At the LDA level, a 2D slab of alpha-SnO (3 layers) shows an energy of cleavage of 0.50 J/m^2.
At the PET-OMat-S (machine-learned potential) level, monoclinic Ru2Sb2TeS (space group No. 4) shows a bulk modulus B of 117 GPa.
At the HSEsol level, the (001) clinoenstatite-type MgGeO3 surface (10.3 Å film) shows a VBM depth below vacuum of 7.92 eV.
At the PBEsol level, the (11-20) trigonal barium sodium sulfide BaNa2S2 surface (space group No. 164) (9.1 Å film) shows a VBM depth below vacuum of 4.39 eV.
According to PBE0@PBE, the (11-20) surface of GaAlN2 (space group P3m1) (7.9 Å film) has an electron affinity (EA) of 2.95 eV.
According to RPBE, the (001) monoclinic PdPtGeSi surface (space group No. 11) (6.1 Å film) has an electron work function of 4.23 eV.
According to PBEsol, orthorhombic CsHClF (space group No. 46) has a heat of formation of -1.86 eV per atom.
At the PBEsol level, a film with its surfaces parallel to the (100) planes of iron arsenide FeAs2 (about 10 Å thick, with Bi for the outermost As) shows a net spin moment of 0.19 μB per atom.
At the MACE-MPA-0+D3(BJ) (machine-learned potential) level, Al5InP6 (space group Cm) shows a cell volume per atom of 21.1 Å³ per atom.
At the PBE level, the (111) L12 Pd3Ti surface (4.5 Å film) shows an electron work function of 4.79 eV.
At the HSE06@PBE level, a 2D slab of orthorhombic GeAsSe (space group No. 52) (3 layers) shows a calculated direct band gap of 2.391 eV.
According to PBEsol, the (100) tetragonal BiAgOTe surface (space group No. 129) (8.1 Å film) has an average nearest-neighbour interatomic distance of 2.439 Å, a film thickness (nucleus to nucleus) of 6.423 Å and a minimum interatomic distance of 2.118 Å.